Compound & Space group & System & Method & Remark & Result \\
\hline
crystalline SrF₂ & Fm-3m & etch reaction SrF2(s) + CH4(g) → SrF(CH3)(g) + HF(g) & HSE06-D3(BJ)//r²SCAN+rVV10 & only r2SCAN+rVV10 has a lab check's verdict & energy of the overall reaction per atom removed 7.25 eV \\
the first transition state in the aqueous cleavage of the Si-O bond of Si(CH3)(OH)2-OSiH3 (a cluster model of a low-k organosilicate) by HF2⁻ & - & 3 further explicit waters, etchant at 1 mol/L, associative path; at this point: Si-F forms and H transfer & ωB97M-V/SMD//B3LYP-D4 & - & WBI of the Si–O bond to the leaving group 0.61; IAO net charge q(Si) of the central atom 1.80 e; leaving O atom charge (IAO) -1.04 e; WBI of the forming Si–F bond 0.23 \\
Al₀.₇₅Sc₀.₂₅N (wurtzite), La content 8.33% of cation sites & - & (0001) film at -2% biaxial strain, one quasi-random Al32Sc12La4N48 cell, uniform polarization reversal through the layered hexagonal structure & DFT (PBEsol) & not checked against measurements & total energy change on polarization reversal with the dopant configuration frozen 18.0 meV per formula unit; half of the polarisation reversal 2P_s along the c-axis 120.6 μC cm⁻² \\
Ca-alloyed SrTiO₃ perovskite with 5 Ca on the Sr sublattice per 8 formula units & - & one quasi-random cell, stress-free, space group Pm, pseudocubic axes a ≤ b ≤ c, single domain at 0 K and fixed strain & DFT (PBEsol) & the same calculation in r2SCAN+rVV10 missed its lab check; the perovskite cell's tilts and polarity may come from its cation order; the cell is polar, so this may be a frozen ferroelectric's response; omits the quantum motion that keeps real SrTiO3 non-polar & isotropic average of the static dielectric tensor 249; static dielectric constant along a 460; static dielectric constant along b 140; ε_c(0) 147 \\
the gas-phase dissociative electron attachment e⁻ + AlH3(OMe2) → AlH2(OMe2)⁻ (as loosely held pieces) + H & - & - & r²SCAN-D4//ωB97X-D3(BJ) & not checked against measurements & thermochemical onset at 0 K 3.26 eV \\
amorphous InGaZnO₄ generated with a cooling rate of 270 K/ps & - & O atom (neighbours Ga at 1.85 Å (which has 5 O), In at 2.09 Å (6 O), In at 2.11 Å (5 O); 2.78 Å from the defect) at an O vacancy holding two H (charge 0; as two H on metals; the missing O was bonded to 2 In and 2 Zn; nearest metals Zn at 1.8 Å, Zn at 2.0 Å, In at 2.2 Å, Ga at 3.4 Å and Ga at 3.5 Å) & HSE06 ΔSCF on r²SCAN geometries & not checked against measurements; a learned potential made the glass; includes a lasting rearrangement of the glass & O 1s BE shift vs. mean O BE of the defect-free film -0.78 eV \\
O-deficient, Ca-doped monoclinic Hf₀.₅Zr₀.₅O₂ (P21/c), 3.12% of cation sites holding Ca and 1.56% of O sites empty for charge neutrality & - & clamped to the polar phase's (001) plane at +3% biaxial strain, in its own lowest orientation, one quasi-random Zr16Hf15CaO63 cell & r²SCAN+rVV10 & - & Ca effective coordination number 5.9; mean bond distance of Ca to its bonded neighbours 2.282 Å; Hf effective coordination number 6.6; mean bond distance of Hf to its bonded neighbours 2.128 Å; Zr effective coordination number 6.6; mean bond distance of Zr to its bonded neighbours 2.143 Å \\
hydroxylated α-Al₂O₃(0001) surface with 15.3 bridging OH groups per nm² & - & C atom (in C3H8AlO2; bonded to 3 H and C; one of 2 alike) of the adsorbed product of the step O-AlMe(OiPr)* + H2O → O-Al(OH)(OiPr)* + CH4 (earlier: AlMe2(OiPr) monomer binds at O-H and loses Me as CH4), coverage 0.73 per nm² & r²SCAN ΔSCF on r²SCAN+rVV10 geometries & its lab check passed, but had no case like this; the product may have lower forms & C 1s XPS peak position on a binding-energy scale zeroed at the adsorbate-free surface's vacuum level and calibrated with one measured line 289.03 eV \\
T-phase (P42/nmc) HfO₂ (001) film with 3 layers of metal ions and vacuum on both sides & - & indexed on a 3.6 × 3.6 × 5.2 Å cell, bare, held to its symmetry & r²SCAN+rVV10 & not checked against measurements; keeps its phase only while its symmetry is held & bond length averaged over cation layer 1 as counted from each of the two surfaces 2.032 Å; bond length averaged over cation layer 2 as counted from each of the two surfaces 2.068 Å \\
bare ruthenium(0001) & - & reaction [C5H7O2]* + Ru(cymene)(chd) → [C5H7O2]Ru(cymene)* + chd (Ru(cymene)(chd) = (1,3-cyclohexadiene)(p-cymene)ruthenium) at a full inhibitor layer of acetylacetone (enol) (bound by Hacac → C5H7O2* + ½ H2; 2.5 per nm²), less one molecule per cell,, 1.57 nm² cell, gas at 10 Pa & transition-state theory on optB88-vdW//r²SCAN+rVV10 & not checked against measurements; from a constrained structure, not a true saddle; the true top may be higher; with estimated vibrations & decadic logarithm of the rate coefficient in s⁻¹ for reaction out of the adsorbed state at 250 °C 1.6 \\
rock-salt TiN & Fm-3m & Ga on Ti's site & DFT (r2SCAN) & not checked against measurements & principal value of the isotropic elastic dipole tensor, P (positive = expansive) 0.9 eV \\
amorphous In-Ga-Zn oxide (In:Ga:Zn = 3:1:1) & - & In atom (bonded to 5 O at 2.07 to 2.22 Å) (the higher in coupling of 2 such), defect-free, quenched sample 2 & HSE06 on r²SCAN geometries & such values missed their lab check, which had only other elements; a learned potential made the glass & ¹¹⁵In nuclear quadrupole coupling constant (C_Q) 208 MHz \\
S on the Si site at the Σ11 (113)[1-10] symmetric tilt grain boundary of fluorite-structured CoSi₂ & - & 1.07 solute atoms per nm² & RPBE & not checked against measurements & segregation energy relative to the equivalent site in bulk CoSi₂ (negative if bound), most stable site -0.36 eV \\
dissociation of adsorbed N₂H₄ into adsorbed NH₂NH and H on Ir(211) & - & - & RPBE//rev-vdW-DF2 & - & barrier height from the adsorbed reactant to the transition state 0.75 eV; transition-state energy referenced to the vapor-phase reactant -0.48 eV \\
Σ17 (223)[1-10] symmetric tilt grain boundary in CsCl-type RhAl & - & - & r²SCAN + Landauer transport & this method missed its lab check on pure metals' clean boundaries & AR 3.09 fΩ m²; average probability of electron reflection 56.7 %; area-normalised Landauer conductance, G/A 0.1831 ×10¹⁵ S/m² \\
gas-phase reaction Al2(CH3)4Cl2 → 2 Al(CH3)2Cl & - & - & r²SCAN+rVV10//PBE0-D3(BJ) & not checked against measurements & dissociation enthalpy ΔH_diss at 298 K 133.4 kJ/mol \\